Compound	Space group	Case	Method	Average volume per atom [Å³ per atom]
SnSi₉	I4̄m2, no. 119	+1% uniaxial deformation along [001]	PET-MAD-S 1.6 (machine-learned potential)	21.5